1. monoclinic O₂Zr (space group P2₁/c, #14), Ti_{Zr}-C_{O} associate, charge +1, spin 1/2, on the O site with 3 Zr at a mean 2.09 Å, about C1 symmetry, nucleus: Zr with 7 O at 2.03 to 2.38 Å, 3.16 Å from the atom with the most spin: PBEsol on HSE06 geometries (remark: hardly checked against measurements for such a metal; this charge is never the stable one; the isotropic part lacks core polarization) ⁹¹Zr dipolar hyperfine term T (A∥ = a_iso + 2T) -2.82 MHz